According to GGA-PBE, TaWRh3Co3 (P-4m2) has a density of 13.31 g/cm³, a mean distance to the nearest neighbour of 2.607 Å, a lattice constant a of 3.749 Å, a lattice constant c of 7.549 Å and a mean distance from the Ta site to its 12 nearest neighbours of 2.701 Å.

According to r2SCAN meta-GGA, Pt<sub>3</sub>Zn<sub>7</sub> (Im-3m) has a density of 10.19 g/cm³, a mean distance to the nearest neighbour of 2.559 Å, a lattice constant a of 8.793 Å and a mean distance from the Zn site to its first shell of neighbours of 2.649 Å.

At the DFT-LDA level, In (I4<sub>1</sub>/amd) shows a density of 7.471 g/cm³, a mean distance to the nearest neighbour of 3.000 Å, a lattice constant a of 5.805 Å, a lattice constant c of 3.030 Å and a mean distance from the In site to its 6 nearest neighbours of 3.010 Å. Measurements on In (distorted fcc, I4/mmm) find a density of 7.3 g/cm³.

According to GGA-PBEsol, DyAl (Pm-3m) has a density of 6.998 g/cm³, a mean distance to the nearest neighbour of 3.080 Å, a lattice constant a of 3.556 Å and a mean distance from the Dy site to its 8 nearest neighbours of 3.080 Å. Measurements on DyAl (Pm-3m) find a = 3.683 Å (CsCl type, X-ray diffraction). Measurements on DyAl (cubic) find a density of 6.298 g/cm³ (X-ray density).

According to PBE+D3(BJ), Al<sub>2</sub>SeS (P6<sub>3</sub>mc) has a density of 2.985 g/cm³, a mean distance to the nearest neighbour of 2.382 Å, a lattice constant a of 3.636 Å, a lattice constant c of 16.03 Å and a mean distance from the Al site to its 4 nearest neighbours of 2.428 Å.

At the GGA-PBEsol level, MnPt<sub>2</sub>CoB<sub>2</sub> (Cm) shows a density of 13.68 g/cm³, a mean distance to the nearest neighbour of 2.106 Å, a lattice constant a of 7.498 Å, a lattice constant b of 4.513 Å, a lattice constant c of 5.299 Å and a β of the conventional cell of 134.6 °.

According to rev-vdW-DF2, GeTe (P63/mmc) has a density of 6.083 g/cm³, a mean distance to the nearest neighbour of 3.016 Å, a lattice constant a of 4.156 Å, a lattice constant c of 7.307 Å and a shortest distance from Ge to another atom of 3.016 Å. Experimentally, GeTe (R3m) has a density of 6.2 g/cm³.

At the r2SCAN meta-GGA level, Zr<sub>3</sub>Mo<sub>3</sub>C<sub>2</sub>N<sub>4</sub> (P3m1) shows a density of 7.756 g/cm³, a mean distance to the nearest neighbour of 2.236 Å and a lattice constant a of 3.043 Å.

At the GGA-PBEsol level, Zn5HgSTe5 (Cm) shows a density of 6.055 g/cm³, a mean distance to the nearest neighbour of 2.554 Å, a lattice constant a of 15.88 Å, a lattice constant b of 4.252 Å, a lattice constant c of 10.11 Å and a β of the conventional cell of 105.8 °.

At the GGA-PBE level, BiF<sub>3</sub> (P6<sub>3</sub>/mmc) shows a density of 8.251 g/cm³, a mean distance to the nearest neighbour of 2.374 Å, a lattice constant a of 4.133 Å, a lattice constant c of 7.237 Å and a shortest distance from Bi to another atom of 2.370 Å. Experiment gives BiF3 (phase not stated) a density of 7.9 g/cm³.

At the GGA-PBE level, Cu<sub>2</sub>Zn<sub>3</sub>O<sub>5</sub> (R3m) shows a density of 5.529 g/cm³, a mean distance to the nearest neighbour of 1.974 Å, a lattice constant a of 3.243 Å, a lattice constant c of 39.90 Å and a mean distance from the Cu site to its 4 nearest neighbours of 1.987 Å.

According to GGA-PBE, RuNi (Cmmm) has a density of 10.41 g/cm³, a mean distance to the nearest neighbour of 2.556 Å, a lattice constant a of 2.698 Å, a lattice constant b of 4.351 Å, a lattice constant c of 4.341 Å and a mean distance from the Ni site to its 14 nearest neighbours of 2.725 Å.

At the r2SCAN+D3(BJ) level, Al<sub>6</sub>Te<sub>2</sub>Se<sub>3</sub>S (Cm) shows a density of 3.531 g/cm³, a mean distance to the nearest neighbour of 2.449 Å, a lattice constant a of 19.80 Å, a lattice constant b of 3.826 Å, a lattice constant c of 9.729 Å and a β of the conventional cell of 118.9 °.

According to GGA-PBEsol, EuSi<sub>3</sub> (P4/mmm) has a density of 5.703 g/cm³, a mean distance to the nearest neighbour of 2.895 Å, a lattice constant a of 4.094 Å, a lattice constant c of 4.103 Å and a mean distance from the Si site to its 12 nearest neighbours of 2.897 Å.

According to GGA-PBE, InAl<sub>5</sub>N<sub>6</sub> (R32) has a density of 4.247 g/cm³, a mean distance to the nearest neighbour of 1.922 Å, a lattice constant a of 5.851 Å, a lattice constant c of 13.21 Å and a mean distance from the In site to its 5 nearest neighbours of 2.182 Å.

According to GGA-PBEsol, Sr<sub>2</sub>TiSnO<sub>6</sub> (P4/mmm) (P4/mmm-type order, 67% pairs of dissimilar atoms) has a density of 5.781 g/cm³ and a mean distance to the nearest neighbour of 2.127 Å.

According to PBE+D3(BJ), W3ReS8 (P-6m2) has a density of 7.955 g/cm³, a mean distance to the nearest neighbour of 2.405 Å, a lattice constant a of 3.152 Å, a lattice constant c of 24.11 Å and a mean distance from the W site to its 6 nearest neighbours of 2.408 Å.

According to GGA-PBEsol, Mn<sub>3</sub>PtAu<sub>2</sub>Sb<sub>3</sub> (P3m1) has a density of 9.999 g/cm³, a mean distance to the nearest neighbour of 2.691 Å, a lattice constant a of 4.439 Å, a lattice constant c of 10.89 Å and a mean distance from the Au site to its 8 nearest neighbours of 2.740 Å.

According to GGA-PBE, TiSn<sub>2</sub>SiO<sub>8</sub> (C2/m) has a density of 5.600 g/cm³, a mean distance to the nearest neighbour of 1.895 Å, a lattice constant a of 9.205 Å, a lattice constant b of 6.116 Å, a lattice constant c of 4.649 Å and a β of the conventional cell of 90.41 °.

According to GGA-PBEsol, FeSe (P63/mmc) (spins alternating (10-10) planes) has a density of 7.426 g/cm³ and a mean distance to the nearest neighbour of 2.475 Å. When FeSe (hexagonal, P63/mmc) is measured, the density is 6.7 g/cm³ (298 K).

At the GGA-PBE level, CSi<sub>2</sub> (P3m1) shows a density of 2.989 g/cm³, a mean distance to the nearest neighbour of 1.991 Å, a lattice constant a of 2.844 Å, a lattice constant c of 21.63 Å and a mean distance from the C site to its 4 nearest neighbours of 1.759 Å.

According to GGA-PBE, Cd<sub>5</sub>S<sub>4</sub>Se (C2/m) has a density of 5.972 g/cm³, a mean distance to the nearest neighbour of 2.718 Å, a lattice constant a of 13.02 Å, a lattice constant b of 3.923 Å, a lattice constant c of 9.623 Å and a β of the conventional cell of 119.5 °.

According to GGA-PBEsol, Rb<sub>3</sub>LiGe<sub>4</sub> (Pnma) has a density of 3.667 g/cm³, a mean distance to the nearest neighbour of 2.948 Å, a lattice constant a of 7.866 Å, a lattice constant b of 9.943 Å, a lattice constant c of 12.83 Å and a mean distance from the Rb site to its first shell of neighbours of 3.907 Å.

According to GGA-PBEsol, LaYAl<sub>2</sub>O<sub>6</sub> (I-42m) has a density of 6.021 g/cm³, a mean distance to the nearest neighbour of 1.993 Å, a lattice constant a of 5.257 Å, a lattice constant c of 7.538 Å and a mean distance from the Y site to its 12 nearest neighbours of 2.646 Å.